formula, symmetry, system, theory, strain energy [meV/atom], uniaxial stress (tension positive) [GPa]
KSbSe2, P2/c, +1.5% [001] uniaxial strain, PET-OMat-S (machine-learned potential), 0.831, 0.495